Computed values

ScIrGa2 (Cmcm) by r²SCAN → Bader partial charge averaged over Sc sites 1.64 e, Bader partial charge averaged over Ir sites -1.76 e, Bader partial charge averaged over Ga sites 0.06 e
Y3Mg3Zn2Al (P-62m) by r²SCAN → Bader partial charge averaged over Y sites 1.47 e, Bader partial charge averaged over Mg sites 1.27 e, Bader partial charge averaged over Zn sites -2.49 e, Bader partial charge averaged over Al sites -3.25 e